Computed values

Mg₂Zr₄Ti (Cmmm, orthorhombic) was studied in r2SCAN, where its EFG tensor eigenvalue V_zz for Mg equals -0.88 ×10²¹ V/m², its quadrupole asymmetry parameter for magnesium equals 0.92, its absolute value of eQV_zz/h at the magnesium nucleus equals 4.24 MHz, its highest-frequency Mg NQR line equals 1.14 MHz, its EFG tensor eigenvalue V_zz for Ti equals 0.57 ×10²¹ V/m² and its quadrupole asymmetry parameter for titanium equals 0.15.
Within r2SCAN, Cu2SeCl2 (C2/c) is found to have an EFG tensor eigenvalue V_zz for Cu of -4.96 ×10²¹ V/m², a quadrupole asymmetry parameter for copper of 0.37, an absolute value of eQV_zz/h at the copper nucleus of 26.4 MHz, a highest-frequency Cu NQR line of 13.5 MHz, an EFG tensor eigenvalue V_zz for Se of 18.4 ×10²¹ V/m² and a quadrupole asymmetry parameter for selenium of 0.28.
KNa2NiO2 (I4/mmm) was studied in r2SCAN, where its EFG tensor eigenvalue V_zz for K equals -2.04 ×10²¹ V/m², its quadrupole asymmetry parameter for potassium equals 0.12, its absolute value of eQV_zz/h at the potassium nucleus equals 2.98 MHz, its highest-frequency K NQR line equals 1.49 MHz, its EFG tensor eigenvalue V_zz for Na equals 2.60 ×10²¹ V/m² and its quadrupole asymmetry parameter for sodium equals 0.22.
Li3CaCrN3 (R-3) was studied in r2SCAN, where its EFG tensor eigenvalue V_zz for Li equals -0.122 ×10²¹ V/m², its quadrupole asymmetry parameter for lithium equals 0.49, its absolute value of eQV_zz/h at the lithium nucleus equals 0.118 MHz, its highest-frequency Li NQR line equals 0.061 MHz, its EFG tensor eigenvalue V_zz for Ca equals -1.58 ×10²¹ V/m² and its quadrupole asymmetry parameter for calcium equals 0.00.
Within r2SCAN, MnPd₉Ga₂ (P4/mmm, tetragonal) is found to have an EFG tensor eigenvalue V_zz for Mn of 0.22 ×10²¹ V/m², a quadrupole asymmetry parameter for manganese of 0.00, an absolute value of eQV_zz/h at the manganese nucleus of 1.72 MHz, a highest-frequency Mn NQR line of 0.515 MHz, an EFG tensor eigenvalue V_zz for Ga of -0.24 ×10²¹ V/m² and a quadrupole asymmetry parameter for gallium of 0.00.
Within r2SCAN, Sn₆NbOF₁₅ (Cc, monoclinic) is found to have an EFG tensor eigenvalue V_zz for Nb of -5.78 ×10²¹ V/m², a quadrupole asymmetry parameter for niobium of 0.18, an absolute value of eQV_zz/h at the niobium nucleus of 44.7 MHz, a highest-frequency Nb NQR line of 7.43 MHz, an EFG tensor eigenvalue V_zz for O of -2.77 ×10²¹ V/m² and a quadrupole asymmetry parameter for oxygen of 0.84.
ordered In₁.₅Ga₀.₅O₃ (R3̄, rhombohedral) was studied in r2SCAN, where its EFG tensor eigenvalue V_zz for In equals -5.52 ×10²¹ V/m², its quadrupole asymmetry parameter for indium equals 0.51, its absolute value of eQV_zz/h at the indium nucleus equals 103 MHz and its highest-frequency In NQR line equals 16.8 MHz.
Y2Ir5Ga4 (Fmmm) was studied in r2SCAN, where its EFG tensor eigenvalue V_zz for Y equals 4.37 ×10²¹ V/m², its quadrupole asymmetry parameter for yttrium equals 0.93, its EFG tensor eigenvalue V_zz for Ga equals -11.3 ×10²¹ V/m², its quadrupole asymmetry parameter for gallium equals 0.71, its absolute value of eQV_zz/h at the gallium nucleus equals 46.6 MHz and its highest-frequency Ga NQR line equals 25.2 MHz.
Within r2SCAN, Ti₂RhPdGa₂ (P6̄m2, hexagonal) is found to have an EFG tensor eigenvalue V_zz for Pd of 8.37 ×10²¹ V/m², a quadrupole asymmetry parameter for palladium of 0.00, an absolute value of eQV_zz/h at the palladium nucleus of 134 MHz and a highest-frequency Pd NQR line of 40.1 MHz.
Within r2SCAN, YCu₉Sn₂ (P4/mbm, tetragonal) is found to have an EFG tensor eigenvalue V_zz for Y of -3.16 ×10²¹ V/m², a quadrupole asymmetry parameter for yttrium of 0.00, an EFG tensor eigenvalue V_zz for Sn of -7.72 ×10²¹ V/m² and a quadrupole asymmetry parameter for tin of 0.44.
Within r2SCAN, Ca2Ru7B8 (P42/m) is found to have an EFG tensor eigenvalue V_zz for Ca of 3.54 ×10²¹ V/m², a quadrupole asymmetry parameter for calcium of 0.36, an absolute value of eQV_zz/h at the calcium nucleus of 3.50 MHz and a highest-frequency Ca NQR line of 0.739 MHz.
PmRhTeO₆ (P3̄1c, trigonal) was studied in r2SCAN, where its EFG tensor eigenvalue V_zz for Rh equals -1.47 ×10²¹ V/m², its quadrupole asymmetry parameter for rhodium equals 0.00, its EFG tensor eigenvalue V_zz for Te equals 5.11 ×10²¹ V/m², its quadrupole asymmetry parameter for tellurium equals 0.00, its EFG tensor eigenvalue V_zz for O equals -10.7 ×10²¹ V/m² and its quadrupole asymmetry parameter for oxygen equals 0.76.